Computed values

Crystal	Space group	Functional	Energy of formation [eV/atom]	measured
rhombohedral K2Sn2O3	-	HSE	-1.42	-
tetragonal Cs3Rb(O2)4	I-42m	r²SCAN	-0.90	-
tetragonal ZrAsTe	P4/nmm	r²SCAN+rVV10	-0.98	-
TaTeS	P21/m	r²SCAN+rVV10	-0.79	-
Co8Pd	I4/mmm	r²SCAN	0.04	-
Mg3ZnSe4	I-42m	r²SCAN	-1.30	-
monoclinic SrTiGeO5	P2_1/c	HSE	-2.72	-
tetragonal GaOF	P4_12_12	r²SCAN	-2.44	-
rhombohedral SmBi3O6	R3	r²SCAN	-1.84	-
NaGaSiO4	P63	r²SCAN	-2.52	-
orthorhombic La2Pd4Al3	Cmce	r²SCAN+rVV10	-0.86	-
tetragonal Sr5Cu2O8	I4/mmm	r²SCAN+rVV10	-2.33	-
tetragonal NbGa2	I4_1/amd	r²SCAN	-0.34	-
cubic calcium indate	Fd-3m	r²SCAN	-2.25	-
tetragonal CaIn	I4/mmm	r²SCAN+rVV10	-0.59	-
MgCu24Al7	Imm2	r²SCAN	-0.18	-
orthorhombic lanthanum tantalate	Cmc2_1	r²SCAN	-3.52	-
monoclinic SrHf4N6	C2/m	r²SCAN	-1.79	-
orthorhombic Y3Zn2Al3	Cmcm	r²SCAN	-0.51	-
rhombohedral Sr3NiPtO6	R-3c	r²SCAN	-2.14	-
cubic Ca26ZnF54	Fm-3m	r²SCAN	-4.19	-
monoclinic Bi2MnScO6	C2/c	r²SCAN+U	-2.15	-
tetragonal TbAgTe2	P-42_1m	r²SCAN	-1.10	-
vysotskite (PdS)	P42/m	r²SCAN+rVV10	-0.47	formation enthalpy -18 kcal/mol (298 K)